First-principles data

Crystal & System & Theory & Remark & +2/0 trap level above the valence band edge of 4H-SiC [eV] & +1/0 trap level above the valence band edge of 4H-SiC [eV] \\
\hline
O vacancy near the interface of SiO$_2$ with the polar basal-plane faces of 4H-SiC, model 3 & 0.8 Å into the a-SiO$_2$ from interface 1, (0001) Si face of 4H-SiC in contact with SiO$_2$ & DFT-r2SCAN & one site in one model; one charge is only metastable; the same calculation in HSE06 missed its lab check & -0.62 & -1.39 \\